DFT results

At the HSE06 level, the Y-H pair (Y_Hf–H_i) in monoclinic hafnium dioxide (#14) (charge +1, spin 1/2, about C1 symmetry, nucleus: H with 1 O at 0.98 Å and 1 Hf at 2.35 Å, part of the defect, 2.82 Å from the atom with the most spin) shows a ¹H HFC Axx (principal value of smallest magnitude) of -2.21 MHz, an intermediate-magnitude principal value of the ¹H hyperfine tensor of -4.58 MHz and a largest-magnitude principal value of the ¹H hyperfine tensor of 5.21 MHz. According to r2SCAN molecular dynamics, the recoil ejection of HCl from the surface of free-OH-terminated a-SiO2, reconstructed, then dosed with HCl at 2.8 nm⁻² (0.7143 eV recoil of HCl as a whole along the outward surface normal, no covalent bonds to the surface, Cl 1.35 Å below the highest atom, 1.45 nm² cell, 0 K, single trajectory) (remark: a learned potential made the glass) has a normal translational energy of HCl at t = 26.8 fs of 0.65 eV, a normal translational energy of HCl at t = 53.8 fs of 0.60 eV, a normal translational energy of HCl at t = 83.8 fs of 0.52 eV, a normal translational energy of HCl at t = 115.3 fs of 0.43 eV, a normal translational energy of HCl at t = 149.8 fs of 0.35 eV and a normal translational energy of HCl at t = 187.3 fs of 0.29 eV.